O interstitial near the amorphous HfO2/amorphous InGaZn4O7 interface, within amorphous InGaZn4O7, 0.5 Å off interface 1, attached to 2 O in charge state q = +2, to 2 Hf and 1 Zn in charge state q = -2; HSE06 (remark: one site in one model; a metastable level; includes a wider rearrangement of the stack; the defect moves or rebonds away from this site; this method missed its lab check; includes rebonding); unrelaxed trap level (-1 → -2, initial-state geometry) above the valence band top of amorphous InGaZn4O7 3.25 eV; Franck-Condon relaxation energy in charge state -2 after the vertical transition from -1 1.55 eV; unrelaxed trap level (-2 → -1, initial-state geometry) above the valence band top of amorphous InGaZn4O7 0.46 eV; Franck-Condon relaxation energy in charge state -1 after the vertical transition from -2 1.25 eV; 1D configuration coordinate offset ΔQ, charge states -1/-2 7.2 amu^½ Å